{"formula": "gaseous InMe2(CH2tBu)", "case": "name: dimethyl(neopentyl)indium", "xc": "PBE0-D3(BJ)//ωB97X-D3(BJ)", "remark": "not checked against measurements", "vertical ionization potential [eV]": 8.30, "adiabatic ionization potential [eV]": 7.39, "adiabatic electron affinity (EA_a) [eV]": 0.29, "VDE (anion) [eV]": 1.01}
{"formula": "gaseous IrI(CO)", "case": "name: carbonyliodoiridium", "xc": "B2GP-PLYP-D3(BJ)//ωB97X-D3(BJ)", "remark": "not checked against measurements; a ground state's spin is unsure", "vertical ionization potential [eV]": 8.84, "adiabatic ionization potential [eV]": 8.54, "adiabatic electron affinity (EA_a) [eV]": 3.53}
{"formula": "gaseous ZrF(NH2)", "case": "name: amidofluorozirconium", "xc": "CCSD(T)//ωB97X-D3(BJ)", "remark": "not checked against measurements; a ground state's spin is unsure", "vertical ionization potential [eV]": 6.73, "adiabatic ionization potential [eV]": 6.50, "vertical first electron affinity [eV]": 0.86, "adiabatic electron affinity (EA_a) [eV]": 0.94}
{"formula": "gaseous Cu(CO)", "case": "name: carbonylcopper", "xc": "B2GP-PLYP-D3(BJ)//ωB97X-D3(BJ)", "remark": "not checked against measurements", "vertical ionization potential [eV]": 6.82, "adiabatic ionization potential [eV]": 6.56, "vertical first electron affinity [eV]": 0.61}
{"formula": "gaseous AlCl", "case": "name: aluminium monochloride", "xc": "r2SCAN-D4//ωB97X-D3(BJ)", "remark": "this method's mean absolute error is over its lab check's limit", "vertical ionization potential [eV]": 9.08}
{"formula": "gaseous Si(NMe2)2(OEt)", "case": "name: bis(dimethylamido)(ethoxo)silicon", "xc": "ωB97M-V//ωB97X-D3(BJ)", "remark": "not checked against measurements", "vertical ionization potential [eV]": 6.65, "adiabatic ionization potential [eV]": 5.10, "vertical first electron affinity [eV]": 0.37, "adiabatic electron affinity (EA_a) [eV]": 1.26, "VDE (anion) [eV]": 1.89}
{"formula": "gaseous PtBr4", "case": "name: platinum tetrabromide", "xc": "PBE0-D3(BJ)//ωB97X-D3(BJ)", "remark": "not checked against measurements; a ground state's spin is unsure", "vertical ionization potential [eV]": 9.65, "adiabatic ionization potential [eV]": 9.45, "vertical first electron affinity [eV]": 4.51, "adiabatic electron affinity (EA_a) [eV]": 4.59}
{"formula": "gaseous RhClBr2", "case": "name: dibromochlororhodium", "xc": "r2SCAN-D4//ωB97X-D3(BJ)", "remark": "not checked against measurements; a ground state's spin is unsure", "vertical ionization potential [eV]": 9.22, "vertical first electron affinity [eV]": 2.86, "adiabatic electron affinity (EA_a) [eV]": 3.93}
{"formula": "gaseous Re(NH2)", "case": "name: amidorhenium", "xc": "CCSD(T)//ωB97X-D3(BJ)", "remark": "not checked against measurements", "vertical ionization potential [eV]": 7.22, "adiabatic ionization potential [eV]": 7.20, "vertical first electron affinity [eV]": 0.63}
{"formula": "gaseous Se(NH2)2", "case": "name: diamidoselenium", "xc": "B2GP-PLYP-D3(BJ)//ωB97X-D3(BJ)", "remark": "not checked against measurements", "vertical ionization potential [eV]": 8.85, "adiabatic ionization potential [eV]": 7.98}
{"formula": "gaseous BCl2(NEtMe)", "case": "name: dichloro(ethylmethylamino)borane", "xc": "ωB97M-V//ωB97X-D3(BJ)", "vertical ionization potential [eV]": 9.43}
{"formula": "gaseous Si(vinyl)3", "case": "name: trivinylsilicon", "xc": "B2GP-PLYP-D3(BJ)//ωB97X-D3(BJ)", "remark": "not checked against measurements", "vertical ionization potential [eV]": 6.56, "adiabatic ionization potential [eV]": 5.92, "vertical first electron affinity [eV]": 0.83, "adiabatic electron affinity (EA_a) [eV]": 1.27, "VDE (anion) [eV]": 1.80}